DFT results

Na3(CN2)(N3) [Pm-3m]
functional: DFT-r2SCAN
remark: without LO-TO splitting
top zone-centre optical mode: 2107 cm⁻¹

CdAlSiAs3 [Cc]
functional: HSEsol
electronic dielectric constant: 9.62
frequency of the lowest-lying optic mode at the zone centre: 51 cm⁻¹
highest optical phonon frequency for q → 0 including the nonanalytic term: 427 cm⁻¹